Calculated properties

Compound	Case	Theory	Remark	Result
aqueous hydrolysis of the germanium model compound Ge(GeH3)(OH)2-GeH3 at the Ge-Ge bond	1 additional explicit water molecule(s), neat water, direct mechanism without adduct	ωB97M-V/SMD//B3LYP-D4	this method missed its lab check	electronic energy of the reactant complex relative to the isolated reactants -34.5 kJ/mol; electronic energy of the transition state relative to the separated reactants (Ge-O forms, Ge-Ge breaks and H transfer) 113.5 kJ/mol; electronic energy ΔE of the product complex referenced to the free reactants -29.1 kJ/mol
amorphous GaZnO_x (Ga/Zn = 1/1)	Ga atom (bonded to 4 O; 3.83 Å from the defect) at an O vacancy (charge +2; the missing O was bonded to 1 Ga and 3 Zn; nearest metals Ga at 2.2 Å, Zn at 2.7 Å, Zn at 2.8 Å, Zn at 2.8 Å and Zn at 3.1 Å)	r²SCAN	such values missed their lab check; a learned potential made the glass; includes a lasting rearrangement of the glass	C_Q(⁷¹Ga) 18.6 MHz; asymmetry parameter η of the electric field gradient tensor 0.14
reaction Al(CH3)2Cl* → Al(CH3)Cl* + CH3* on Al-terminated RuAl(100) precovered with 2.5 Me-amd per nm²	1.61 nm² cell, Me-amd: N,N'-dimethylacetamidinate	rev-vdW-DF2	this method missed its lab check on clean surfaces' barriers; the layer rearranges into a higher form than its reference, and a lower one may exist; the clean surface's cell may differ in width	transition-state destabilisation relative to the clean surface, both energies referenced to the gas (positive = less stable) 0.36 eV
amorphous In-Ga-Zn oxide (In:Ga:Zn = 3:1:1)	In atom (bonded to 5 O; 4.00 Å from the defect) at interstitial H (charge +1; as a hydroxyl; nearest metals In at 2.4 Å, Zn at 2.6 Å, In at 2.6 Å, In at 2.9 Å and Ga at 3.0 Å)	r²SCAN	not checked against measurements; a learned potential made the glass; without the cell's charged background, about 0.2 eV higher per unit of positive charge; with the core hole its sign may differ	In 1s BE shift (initial state only) vs. mean In BE of the defect-free film 0.24 eV; change in the atom's initial-state In 1s binding energy on introducing the defect 0.20 eV